Calculated properties

Crystal, Space group, System, Theory, Remark, Result, experiment
CaFeO2, C2/m, -, r2SCAN+rVV10, -, magnetization M 0.89 μ_B/atom, -
MoCu2, I4/mmm, -, vdW-DF-C09, -, lowest q = 0 optical phonon frequency ν_opt (minus sign if imaginary) 162.2 1/cm, -
In5GaP5As, P3m1, -, PBEsol+D3(BJ), doubtful: it includes the strain energy of another functional's geometry, ΔHf -0.16 eV/atom, -
ZnMoN2, P63/mmc, (10-10) plane strained biaxially by -1.5%, DFT (r2SCAN), -, lowest q = 0 optical phonon frequency ν_opt (minus sign if imaginary) 81.28 1/cm, -
Sc4Se3STe2, C2, -2% biaxial strain in the (010) plane, DFT (r2SCAN), -, static k value 19.8, -
Zr4Si2CN, P-3m1, -, optB86b-vdW, -, average volume per atom 15.7 Å³ per atom, -
chalcopyrite ZnSiAs2, -, -, GLLB-SC, -, calculated energy band gap 1.95 eV, "band gap = 1.7 eV (chalcopyrite, 300 K, direct)"
Ag2HgGeSSe3, Cm, (001) plane strained biaxially by -0.5%, DFT (r2SCAN), -, distance from Ag to its farthest first-shell neighbor 2.678 Å; (001) out-of-plane strain 0.717 %, -
TlKHgTe, F-43m, -, DFT (r2SCAN), -, hole effective mass (harmonic mean over directions) 1.059 mₑ, -
SrAgPt2Sn, I-4m2, -, DFT (PBEsol), -, average volume per atom 21.6 Å³ per atom, -
ordered Mg0.6Zn0.2Cd0.2, Imm2, pressurized to 1 GPa, DFT (r2SCAN), -, D(E) averaged from about 0.2 eV below to about 0.2 eV above EF 0.275 states/eV per atom, -
SrPdSn2Si, I4mm, -, r2SCAN+rVV10, -, D(E) averaged from about 0.2 eV below to about 0.2 eV above EF 0.292 states/eV per atom, -
RbCuCl2, P4/nmm, -, hybrid DFT (HSE06), -, calculated Eg^dir 3.457 eV, -
L12 VRh3, -, uniaxial [111] strain of -1.5%, HSE12, -, calculated energy band gap 0.00 eV, -
beta-cristobalite SiO2, I-42d, -, DFT (r2SCAN), -, largest normal-mode wavenumber at the simulation cell's Brillouin-zone center 1138 1/cm, -
4H-Ge, -, -, Tersoff (force field), -, lowest q = 0 optical phonon frequency ν_opt (minus sign if imaginary) 75.35 1/cm, -
InAl3N3Sb, P3m1, -, rVV10, -, lowest q = 0 optical phonon frequency ν_opt (minus sign if imaginary) 28.17 1/cm, -
Ti3Sn, Cmcm, -, DFT (PBEsol), -, D(E) averaged from about 0.2 eV below to about 0.2 eV above EF 1.085 states/eV per atom, -
BaYSb, P4/nmm, on the lattice of BaCaSb, DFT (PBEsol), -, "direction-averaged Drude plasma frequency 2.121 eV; ħω_p,ab 2.033 eV; ⟨ρλ⟩ (orientational average) 26.36 10⁻¹⁶ Ω m²; basal-plane resistivity scaling figure of merit (ρ0λ) 27.80 10⁻¹⁶ Ω m²; c-axis resistivity–mean free path product 23.88 10⁻¹⁶ Ω m²", -
ordered Cs0.5Rb0.5LiZnO2, C222, uniaxial [001] strain of -2%, DFT (PBEsol), -, static k value 14.5, -
KNaLiVSe4, I-4, -, DFT (r2SCAN), without LO-TO splitting, highest-frequency Γ mode without LO–TO splitting 369 1/cm, -
Rh2PtCuAl4, C222, -, vdW-DF3-opt1, -, ΔHf -0.85 eV/atom, -
Sr4Au4BiSb3, P-43m, -, DFT (PBEsol), -, K0 56 GPa, -
ScAl2B2N5, Imm2, -, PET-OMat-S (machine-learned potential), -, K0 214 GPa, -
ordered IrSn0.5Ge0.5Se4, P-1, -, r2SCAN+D3(BJ), -, ΔHf -0.34 eV/atom, -
MnZn3O4, P-43m, -, DFT (PBEsol), -, D(E) averaged from about 0.4 eV below to about 0.4 eV above EF 0.318 states/eV per atom; spin polarization around the Fermi energy 96.82 %; Hill shear modulus 31.66 GPa; polycrystalline Young's modulus (Hill) 88.32 GPa; largest normal-mode wavenumber at the simulation cell's Brillouin-zone center 511.9 1/cm; largest atomic spin magnetic moment 3.990 μ_B, -
Cd3Hg3Se5Te, P3m1, -, Stillinger-Weber (force field), -, average volume per atom 28.8 Å³ per atom, -
CoB, P-6m2, on the lattice of RuB, DFT (LDA), -, calculated energy band gap 0.00 eV, "unstrained CoB (Pnma): band gap = 0 eV (a metal, no gap)"
Tl2ZrCl4IBr, Cm, -, SOGGA, doubtful: it includes the strain energy of another functional's geometry, mixing energy relative to Tl2ZrCl4Br2 and Tl2ZrCl4I2 in the C2/m structure 1.411 meV/atom, -
Cs3ClBr2, P-3m1, -, hybrid DFT (HSE06), -, ΔHf -2.00 eV/atom, -
BaMgSe2O6, R-3, -, DFT (r2SCAN), -, lowest q = 0 optical phonon frequency ν_opt (minus sign if imaginary) 53.36 1/cm, -
InSn2, I4/mmm, -, DFT (PBEsol), doubtful: it relaxed to a cell whose proportions differ from the given one's by over 8%, "D(E) averaged from about 0.2 eV below to about 0.2 eV above EF 0.482 states/eV per atom; avg. Fermi velocity vF 11.77 10⁵ m/s; direction-averaged Drude plasma frequency 9.447 eV; ħω_p,ab 9.624 eV; intraband plasma frequency ωp (E ∥ c) 9.082 eV; ⟨ρλ⟩ (orientational average) 7.855 10⁻¹⁶ Ω m²", -